First-principles data

monoclinic PtRh3Mn (0 1 0) (P2_1/m) (3.8 Å thick) was studied in DFT-PBEsol (remark: not the ground state), where its mean nearest-neighbor separation equals 2.567 Å, its film thickness (nucleus to nucleus) equals 2.010 Å and its shortest interatomic distance d_min equals 2.536 Å. An ultrathin sheet of monoclinic TaZr3Se7Te (Cm) (layer count 1) was studied in r²SCAN+D3(BJ), where its mean nearest-neighbor separation equals 2.660 Å, its thickness between the outermost atoms equals 3.515 Å, its length of lattice vector a equals 3.730 Å and its lattice parameter b equals 12.95 Å. monoclinic HgNaSe (0 1 0) (C2/m) (5.4 Å thick) was studied in DFT-HSE06, where its mean nearest-neighbor separation equals 2.591 Å, its film thickness (nucleus to nucleus) equals 2.647 Å and its shortest interatomic distance d_min equals 2.468 Å. Within DFT-HSE06, monoclinic NbVO4 (0 0 1) (C2/m) (12.5 Å thick) is found to have a mean nearest-neighbor separation of 1.885 Å, a film thickness (nucleus to nucleus) of 10.96 Å and a shortest interatomic distance d_min of 1.778 Å. Within DFT-r2SCAN, monoclinic SnCuPd4 (0 1 0) (C2/m) (8.6 Å thick) is found to have a mean nearest-neighbor separation of 2.684 Å, a film thickness (nucleus to nucleus) of 7.074 Å and a shortest interatomic distance d_min of 2.673 Å. Within DFT-PBEsol, a (0001) film of Y4Ru2Ag (about 8 Å thick (on the ordered crystal's own axes), with Er for the outermost Y) is found to have a mean nearest-neighbor separation of 2.926 Å, a thickness between the outermost atoms of 6.066 Å and a substituent–host nearest-neighbor distance in the film of 3.033 Å. tetragonal MnSrGe (1 0 0) (P4/nmm) (7.9 Å thick) was studied in DFT-PBEsol, where its mean nearest-neighbor separation equals 2.616 Å, its film thickness (nucleus to nucleus) equals 6.291 Å and its shortest interatomic distance d_min equals 2.335 Å. The (100) surface of ZnTa2O6 (Imm2) (5.6 Å film) was studied in DFT-HSE06, where its mean nearest-neighbor separation equals 1.844 Å, its film thickness (nucleus to nucleus) equals 4.824 Å and its shortest interatomic distance d_min equals 1.807 Å. Within DFT-r2SCAN, monoclinic Al2Ge2O7 (0 1 0) (P2_1/c) (9.6 Å thick) is found to have a mean nearest-neighbor separation of 1.757 Å, a film thickness (nucleus to nucleus) of 9.013 Å and a shortest interatomic distance d_min of 1.730 Å. An ultrathin sheet of rhombohedral GaInSTe (R3m) (3-layer) was studied in r²SCAN+D3(BJ), where its mean nearest-neighbor separation equals 2.587 Å, its thickness between the outermost atoms equals 21.54 Å and its mean interlayer spacing ⟨d⟩ equals 8.273 Å. Within DFT-r2SCAN, the (101) surface of Cu4Al (I4/m) (9.2 Å film) is found to have a mean nearest-neighbor separation of 2.473 Å, a film thickness (nucleus to nucleus) of 8.204 Å and a shortest interatomic distance d_min of 2.428 Å. The (100) surface of CaZn3Al (I4mm) (4.2 Å film) was studied in DFT-r2SCAN, where its mean nearest-neighbor separation equals 2.596 Å, its film thickness (nucleus to nucleus) equals 2.626 Å and its shortest interatomic distance d_min equals 2.491 Å. Within DFT-PBEsol, monoclinic Sn2Ge3Te5 (0 1 0) (Cm) (6.4 Å thick) is found to have a mean nearest-neighbor separation of 2.737 Å, a film thickness (nucleus to nucleus) of 4.294 Å and a shortest interatomic distance d_min of 2.561 Å. Within DFT-r2SCAN, rhombohedral AlPd6La2 (0001) (R-3m) (11.6 Å thick) is found to have a mean nearest-neighbor separation of 2.583 Å, a film thickness (nucleus to nucleus) of 9.300 Å and a shortest interatomic distance d_min of 2.456 Å. Within DFT-r2SCAN, tetragonal InAg2MgBa (1 0 0) (I-4m2) (4.5 Å thick) is found to have a mean nearest-neighbor separation of 2.891 Å, a film thickness (nucleus to nucleus) of 2.697 Å and a shortest interatomic distance d_min of 2.747 Å. Within DFT-r2SCAN, tetragonal Pt3Sc2Ca (1 0 1) (P4/mmm) (12.4 Å thick) is found to have a mean nearest-neighbor separation of 2.743 Å, a film thickness (nucleus to nucleus) of 11.25 Å and a shortest interatomic distance d_min of 2.569 Å. Within DFT-PBEsol, tetragonal USbSe (1 0 0) (P4/nmm) (8.2 Å thick) is found to have a mean nearest-neighbor separation of 2.863 Å, a film thickness (nucleus to nucleus) of 6.603 Å and a shortest interatomic distance d_min of 2.759 Å. tetragonal Al2InNi3 (1 0 1) (P4/mmm) (11.1 Å thick) was studied in DFT-r2SCAN, where its mean nearest-neighbor separation equals 2.446 Å, its film thickness (nucleus to nucleus) equals 10.02 Å and its shortest interatomic distance d_min equals 2.346 Å. Within DFT-HSE06, monoclinic Ti3Ca2O8 (1 1 0) (C2/m) (10.4 Å thick) is found to have a mean nearest-neighbor separation of 1.918 Å, a film thickness (nucleus to nucleus) of 9.211 Å and a shortest interatomic distance d_min of 1.704 Å. Within DFT-PBEsol, tetragonal ZnRh3Cr2 (1 1 0) (P4/mmm) (4.2 Å thick) is found to have a mean nearest-neighbor separation of 2.472 Å, a film thickness (nucleus to nucleus) of 2.436 Å and a shortest interatomic distance d_min of 2.420 Å. tetragonal Al2Ru3Ta (1 1 0) (P4/mmm) (4.3 Å thick) was studied in DFT-r2SCAN, where its mean nearest-neighbor separation equals 2.554 Å, its film thickness (nucleus to nucleus) equals 2.456 Å and its shortest interatomic distance d_min equals 2.533 Å. Within DFT-r2SCAN, tetragonal Zr4HfC5 (1 1 0) (I4/mmm) (9.3 Å thick) is found to have a mean nearest-neighbor separation of 2.291 Å, a film thickness (nucleus to nucleus) of 7.005 Å and a shortest interatomic distance d_min of 2.221 Å. Within DFT-HSE06, orthorhombic AlIn2As3 (1 1 0) (Cmc2_1) (4.1 Å thick) is found to have a mean nearest-neighbor separation of 2.468 Å, a film thickness (nucleus to nucleus) of 3.350 Å and a shortest interatomic distance d_min of 2.405 Å. tetragonal Ag4RhSc5 (1 0 1) (P4/mmm) (9.7 Å thick) was studied in DFT-r2SCAN, where its mean nearest-neighbor separation equals 2.802 Å, its film thickness (nucleus to nucleus) equals 9.412 Å and its shortest interatomic distance d_min equals 2.525 Å.